formula & space group & system & method & mean outward relaxation of the nearest neighbours around the defect [Å] & displacement d$_{max}$ of the most displaced host atom [Å] \\
\hline
Cd1 Mg2 O4 Zn1 & Cm & Vac$_{\mathrm{Zn}}^{0}$, 32-atom cell & DFT (r2SCAN) & 0.273 & 0.496 \\
HfTiSi4 & Amm2 & neutral Ti vacancy, under -2.4% of biaxial strain in the (010) plane (on the ordered crystal's own axes), 30-atom cell & DFT (PBE) & -0.096 & 0.162 \\
GeSi5N8 & I-4 & neutral Si vacancy (site 2 of 2), 28-atom cell & DFT (PBEsol) & 0.182 & 0.227 \\
C8 Si7 Sn1 & Pm & Vac$_{\mathrm{Si}}^{0}$ (site 7 of 7), 32-atom cell & DFT (PBEsol) & 0.259 & 0.479 \\
double perovskite Ba$_{2}$MgWO$_{6}$ & - & Vac$_{\mathrm{Ba}}^{0}$, 30-atom cell & DFT (PBEsol) & 0.041 & 0.082 \\
Al1 Ga4 Sb5 & Cm & Al$_{\mathrm{Ga}}^{0}$ (site 4 of 4), 30-atom cell & DFT (PBE) & 0.004 & 0.006 \\
Ge1 Si5 & I$\bar{4}$m2 & Vac$_{\mathrm{Ge}}^{0}$, 30-atom cell & DFT (PBEsol) & -0.424 & 0.506 \\
Ag6 Sb1 Sn1 & Pmm2 & Sb$_{\mathrm{Ag}}^{0}$ (site 3 of 4), 32-atom cell & DFT (PBE) & 0.080 & 0.221 \\